Simulation summary

crystal  space group  method  bulk modulus B$_0$ [GPa]
Mg$_2$SnSiO$_6$  R3  DFT-r2SCAN  178